DFT results

| crystal | space group | functional | result |
|---|---|---|---|
| InAuY2 | P4/mmm | r²SCAN | mean Bader basin volume (Y) 16.9 Å³; mean Bader basin volume (Au) 31.4 Å³; mean Bader basin volume (In) 34.3 Å³ |
| BaNi3 | P63/mmc | r²SCAN | permittivity at 633 nm (ε1) -0.17; permittivity at 633 nm (ε2) 15 |
| SnZr4SiC2 | P-6m2 | r²SCAN | field gradient Vzz (Sn) -31.9 ×10²¹ V/m²; field gradient's asymmetry (Sn) 0.00; field gradient Vzz (Si) -8.33 ×10²¹ V/m²; field gradient's asymmetry (Si) 0.00; field gradient Vzz (C) 0.13 ×10²¹ V/m²; field gradient's asymmetry (C) 0.00 |
| CaRh4In | F-43m | r²SCAN | unscreened plasma energy of free electrons 4.36 eV; lowest plasmon 10.03 eV; plasmonic quality −ε1/ε2 at 633 nm 0.60; sunlight absorbed by an opaque piece 30 %; daylight through a 10 nm film 19 %; mean interband ε2 from 800 to 2500 nm 60 |
| Al9Zn2Sr3 | Immm | r²SCAN | colour CIELAB (L*) 83; colour CIELAB (a*) 1; colour CIELAB (b*) -1; colour CIELAB (C*) 1 |
| AlMoMn2 | P4/mmm | r²SCAN | interband ε2 (3 eV) 22; interband ε2 (5 eV) 10 |
| Al2AgMgY4 | R-3m | r²SCAN | shear modulus 37.9 GPa; Young's modulus 94.7 GPa; Poisson ratio 0.25; density 4.58 g/cm³; hydrostatic bulk modulus 63.2 GPa; universal anisotropy index 0.85 |
| BaAgScSe2S | Cmcm | r2SCAN shifted to the HSE06 gap | calculated onset above band gap 0.36 eV; onset of direct absorption at 10 per μm 3.08 eV; direct absorption at 589 nm 0.00 per μm; efficiency of an ideal solar cell 0.5 μm thick by direct absorption 13.8 % |
| Ta2CrRu5B2 | P4/mbm | r²SCAN | states at Fermi level with spin-orbit coupling 0.35 per eV per atom; cohesive energy with spin-orbit coupling 6.61 eV/atom |
| Ag2TiF7 | C2/c | r²SCAN | elastic constant (C11) 161 GPa; elastic constant (C12) 63.8 GPa; elastic constant (C13) 22.8 GPa; elastic constant (C22) 104 GPa; elastic constant (C23) 22.1 GPa; elastic constant (C33) 55.0 GPa |
| IrRh4 | I4/m | r²SCAN | formation energy -0.02 eV per atom |
| In3Mg6Ca2 | P-62m | r²SCAN | width of hyperbolic range 0.00 eV; mean interband ε2 from 800 to 2500 nm 49 |
| VNbMg2O6 | R3 | r2SCAN+U | bulk over shear modulus 2.35; longitudinal sound speed 7.98 km/s; transverse sound speed 4.16 km/s; mean sound speed 4.66 km/s; Debye temperature 631 K; minimum lattice thermal conductivity 1.9 W/(m K) |
| LiFeF4 | C2/c | HSE06 | calculated band gap 5.30 eV |
| CeSr6O8 | Fm-3m | r2SCAN + spin-orbit coupling | valence spin splitting 0.00 meV; valence spin splitting coefficient α 0.00 eV Å; conduction spin splitting 0.00 meV; conduction spin splitting coefficient α 0.00 eV Å |
| Ir5Rh3 | P4/mmm | r²SCAN | states at Fermi level with spin-orbit coupling 0.97 per eV per atom; cohesive energy with spin-orbit coupling 5.99 eV/atom |